HfSnS$_3$Te (P3m1, No. 156)
functional: r2SCAN+SOC
density of states within about 0.2 eV of the Fermi level: 0.216 states/eV per atom

ZrTi$_2$N$_3$ (I4/mmm, No. 139), -2.25% uniaxial strain along [110], other dimensions held
functional: GGA-PBEsol
density of states within about 0.2 eV of the Fermi level: 0.376 states/eV per atom
energy relative to the unstrained cell: 10.34 meV/atom
uniaxial stress, positive in tension: -14.99 GPa

TaMo$_2$W$_3$Al$_2$ (C2, No. 5), -1.5% biaxial strain in the (001) plane
functional: r2SCAN+rVV10
density of states within about 0.2 eV of the Fermi level: 0.285 states/eV per atom

NbW$_7$ (P4/mmm, No. 123), at 8 GPa
functional: r2SCAN+SOC
density of states within about 0.2 eV of the Fermi level: 0.338 states/eV per atom